crystal; symmetry; method; result
CaGe2PdPt; P4/nmm; PET-MAD-S 1.6 (machine-learned potential); "C44 24.74 GPa; Hill-averaged Poisson ratio 0.392; aggregate compressional wave velocity VP 3.752 km s⁻¹; shear sound speed (polycrystalline) 1.582 km s⁻¹; Debye characteristic temperature from elastic data 199.8 K"
Al2LaNiRh; P4/nmm; MACE-MPA-0 (machine-learned potential); "C44 28.13 GPa; Hill-averaged Poisson ratio 0.346; aggregate compressional wave velocity VP 4.334 km s⁻¹; shear sound speed (polycrystalline) 2.104 km s⁻¹; Debye characteristic temperature from elastic data 267.2 K"
SnV8; I4/mmm; PET-OMAD-S (machine-learned potential); "C44 41.47 GPa; Hill-averaged Poisson ratio 0.367; aggregate compressional wave velocity VP 5.612 km s⁻¹; shear sound speed (polycrystalline) 2.571 km s⁻¹; Debye characteristic temperature from elastic data 358.9 K"
AlB3Ga3N7; R3m; SevenNet-0 (machine-learned potential); "C44 83.52 GPa; Hill-averaged Poisson ratio 0.373; Vickers hardness predicted by an empirical model 10.16 GPa"
BaCaLa; P4/nmm; PET-OMat-S (machine-learned potential); "C44 11.78 GPa; Hill-averaged Poisson ratio 0.272; aggregate compressional wave velocity VP 2.617 km s⁻¹; shear sound speed (polycrystalline) 1.463 km s⁻¹; Debye characteristic temperature from elastic data 134.7 K"
CoNi5; P4/mmm; PET-OMat-S (machine-learned potential); "C44 130.0 GPa; Hill-averaged Poisson ratio 0.295; aggregate compressional wave velocity VP 6.014 km s⁻¹; shear sound speed (polycrystalline) 3.242 km s⁻¹; Debye characteristic temperature from elastic data 487.9 K"
Hg7Se4Te4Zn; P3m1; Stillinger-Weber (force field); "C44 15.80 GPa; highest zone-center phonon frequency of the computed cell 278.5 cm-1; ΔE_mix vs. P3m1 Zn2SeTe and P3m1 Hg2SeTe 7.391 meV per atom; Hill-averaged Poisson ratio 0.343; aggregate compressional wave velocity VP 2.979 km s⁻¹; shear sound speed (polycrystalline) 1.455 km s⁻¹"
Cu2IrRu3; P-3m1; MACE-MPA-0 (machine-learned potential); "C44 90.81 GPa; highest zone-center phonon frequency of the computed cell 214.7 cm-1; Hill-averaged Poisson ratio 0.288; aggregate compressional wave velocity VP 5.598 km s⁻¹; shear sound speed (polycrystalline) 3.054 km s⁻¹; Debye characteristic temperature from elastic data 424.8 K"
Cl4Cs2FZn; P4/mmm; SevenNet-l3i5 (machine-learned potential); "C44 10.92 GPa; highest zone-center phonon frequency of the computed cell 176.0 cm-1; Hill-averaged Poisson ratio 0.281; aggregate compressional wave velocity VP 2.775 km s⁻¹; shear sound speed (polycrystalline) 1.533 km s⁻¹; Debye characteristic temperature from elastic data 159.6 K"
Co3Ga2; P4/mmm; PET-OMat-S (machine-learned potential); "C44 110.7 GPa; Hill-averaged Poisson ratio 0.343; aggregate compressional wave velocity VP 5.331 km s⁻¹; shear sound speed (polycrystalline) 2.609 km s⁻¹; Debye characteristic temperature from elastic data 383.1 K"
Co3Fe2Ge; P-3m1; PET-OMat-S (machine-learned potential); "C44 63.01 GPa; Hill-averaged Poisson ratio 0.312; aggregate compressional wave velocity VP 5.567 km s⁻¹; shear sound speed (polycrystalline) 2.908 km s⁻¹; Debye characteristic temperature from elastic data 426.9 K"
Hf2Ta2V3C7; R-3m; PET-OMat-S (machine-learned potential); "C44 190.0 GPa; Hill-averaged Poisson ratio 0.230"